Simulation summary

1. orthorhombic palladium disulfide (Pbca): MACE-MPA-0 (machine-learned potential) (remark: doubtful: it includes the strain energy of another functional's geometry) formation energy -0.25 eV/atom; vs lab value: formation enthalpy -0.28 eV/atom (298 K)
2. HfNiSi2 (Pmma): PET-OMat-S (machine-learned potential) formation energy -0.49 eV/atom
3. AgW2 (Fmmm): PET-OMAD-S (machine-learned potential) formation energy 0.38 eV/atom
4. S4SnW (P-6m2): SevenNet-l3i5 (machine-learned potential) (remark: doubtful: it includes the strain energy of another functional's geometry) formation energy -0.37 eV/atom
5. TaN (tantalum nitride) (I41md): r2SCAN+rVV10+SOC (remark: doubtful: it includes the strain energy of another functional's geometry) formation energy -1.37 eV/atom; vs lab value: TaN (hexagonal): formation enthalpy -252.5 kJ/mol
6. TaTi (R-3m): r²SCAN formation energy 0.14 eV/atom
7. MgCo3Ti4O12 (Im-3): PBE+U formation energy -2.70 eV/atom
8. AlGaIn2Se6 (R3): PBE formation energy -0.52 eV/atom
9. cubic lead zirconate: r²SCAN formation energy -2.71 eV/atom
10. Al3N2P (Imm2): PET-OMat-S (machine-learned potential) formation energy -0.99 eV/atom
11. Al3AsGa2Sb4 (Imm2): PBEsol formation energy -0.16 eV/atom
12. LiSrLaTi3O9 (P3m1): PBEsol (remark: doubtful: it includes the strain energy of another functional's geometry) formation energy -3.28 eV/atom
13. TaSi4C5 (P3m1): PET-OMat-S (machine-learned potential) formation energy -0.11 eV/atom
14. Ti4Nb4C5 (Cm): PET-OMat-S (machine-learned potential) formation energy -0.67 eV/atom
15. Pb2SnHgTe4 (Imm2): BLYP (remark: doubtful: it includes the strain energy of another functional's geometry) formation energy -0.14 eV/atom
16. ordered Ga0.5Al0.5P (R3m): r²SCAN (remark: doubtful: it includes the strain energy of another functional's geometry) formation energy -0.63 eV/atom
17. MoRuN2 (P-3m1): PBEsol (remark: doubtful: it includes the strain energy of another functional's geometry) formation energy -0.05 eV/atom
18. WMo6CrN8 (Pm): LDA formation energy -0.81 eV/atom
19. ordered Ta0.25Nb0.75S2 (P2/m): PBE+D3(BJ) formation energy -1.13 eV/atom
20. Ba3ZrTi2O9 (Cmm2): PBE (remark: doubtful: it includes the strain energy of another functional's geometry) formation energy -3.15 eV/atom
21. HfS4Sn (Cmmm): r²SCAN (remark: doubtful: it includes the strain energy of another functional's geometry) formation energy -1.02 eV/atom
22. HfS8TiZr2 (P-42m): PBE formation energy -1.25 eV/atom
23. Ag2PbO2 (silver plumbite) (C2/c): SevenNet-0 (machine-learned potential) formation energy -0.57 eV/atom
24. CN5Ta6 (P2/m): r²SCAN formation energy -0.95 eV/atom